r2SCAN gives Cu1 Li1 Te1 (F$\bar{4}$3m) (temperature: 300) a LTC in the direction of easiest heat flow at 300 K from the phonon Boltzmann equation at the r2SCAN level of 5.12 W/(m K), a r2SCAN-BTE orientationally averaged lattice thermal conductivity at 300 K in the isotopically pure limit of 5.22 W/(m K), a 4ph share of heat-carrying phonon scattering at T = 300 K in r2SCAN of 18 %, a phonon mean free path at 50% cumulative lattice thermal conductivity at 300 K (BTE, r2SCAN) of 17.3 nm, an a-axis lattice thermal conductivity at 300 K (r2SCAN, phonon BTE) of 5.12 W/(m K) and a κ$_{lat}$,b (300 K, BTE, r2SCAN) of 5.12 W/(m K). r2SCAN predicts that the Al4 Ge3 Os8 Si6(010) surface (Cc) has a work function Φ of 4.8 eV. MS2 gives Dy1 N1 O2 Ti1 (Pna2$_{1}$) a formation energy of -2.8 eV per atom. r2SCAN+rVV10 predicts that the Cu1 In5 Te8(101) surface (I$\bar{4}$m2) has a surface formation energy of 0.5 J/m². r2SCAN predicts that Ga2 S1 Si1 (I$\bar{4}$2d) has a calculated E$_{g}$ (direct) of 1.86 eV. r2SCAN gives the Ag1 Al2 Bi1 O12 Ti2 Y2(100) surface (P1) a surface formation energy of 1.0 J/m². PBEsol gives the (110) surface of Zr2N (P42/mnm) a surface formation energy of 2.2 J/m². G₀W₀@r2SCAN, with spin-orbit coupling where it matters, at 300 K predicts that 2H-WTe$_{2}$ has a m*$_{DOS}$ (electrons, G0W0) of 1.93 m0. r2SCAN gives Ga4 Rb4 Sb12 Sn1 Zn6 (I$\bar{4}$3m) (temperature: 300) a LTC in the direction of easiest heat flow at 300 K from the phonon Boltzmann equation at the r2SCAN level of 2.12 W/(m K), a r2SCAN-BTE orientationally averaged lattice thermal conductivity at 300 K in the isotopically pure limit of 2.18 W/(m K), a four-phonon scattering rate of heat-carrying phonons normalized to their total rate at 300 K (Boltzmann equation, r2SCAN functional) of 9.5 %, a phonon mean free path at 50% cumulative lattice thermal conductivity at 300 K (BTE, r2SCAN) of 76.5 nm, an a-axis lattice thermal conductivity at 300 K (r2SCAN, phonon BTE) of 2.12 W/(m K) and a κ$_{lat}$,b (300 K, BTE, r2SCAN) of 2.12 W/(m K). r2SCAN+rVV10 gives GeBr2Cl2 (F-43m) a net magnetization of 0.0 Bohr magnetons per atom. r2SCAN gives the ordered Ge$_{0.75}$Si$_{0.25}$(112) surface (I$\bar{4}$2d) (remark: may be polar) a surface formation energy of 1.3 J/m². HSE06 gives WO3 (Pc) a net magnetization of 0.0 Bohr magnetons per atom. r2SCAN+rVV10 predicts that F9 Pb3 Sb1 (P4/nmm) has a lowest zone-center optical phonon frequency of 36 cm-1, a wavenumber of the highest vibrational mode at the Brillouin zone center with TO–LO splitting of 516 cm-1 and an out-of-plane static relative permittivity ε$_{r}$ of 12.62. r2SCAN gives O6 Re2 W1 (P4$_{2}$/mnm) a density of 11.07 g cm⁻³, an energy above the convex hull of competing phases of 160 meV per atom, an energy of cohesion of 6.10 eV per atom and a density of states at the Fermi energy of 0.30 per eV per atom. r2SCAN predicts that ordered Ga$_{0.4}$Al$_{0.6}$Ge$_{2}$P (Pmm2) has a density of 4.23 g cm⁻³, an energy above the convex hull of competing phases of 27 meV per atom and an energy of cohesion of 3.91 eV per atom. HSE06 gives ordered NaIn$_{0.5}$Ga$_{0.5}$Ge$_{2}$ (Cc) a calculated E$_{g}$ (direct) of 1.10 eV.